First-principles data

When the (0 1 0) facet of monoclinic LiCaGaN$_2$ (P2$_1$/c, #14) (6.9 Å film) is calculated with r²SCAN+D4, the surface energy is 1.56 J/m2.

We ran LDA on the (0 1 0) facet of monoclinic CuCd$_2$GaS$_4$ (Cm, #8) (7.8 Å film) and found that its calculated band gap is 1.02 eV.

We ran HISS on Cs2PoBr6 (Fm-3m) and found that its calculated widest gap near the Fermi level is 3.586 eV and its calculated gap between filled and empty levels is 3.586 eV.

When the $\mathrm{Br_{C}}$ defect in cubic Sc$_4$C$_3$ (I$\bar{4}$3d, #220) (1 in 12) is calculated with SCAN (remark: doubtful: a missing or small moment may come from starting with too little spin, or none), the net spin moment of the cell is 0.000 μB and the largest spin moment on one atom is 0.000 μB.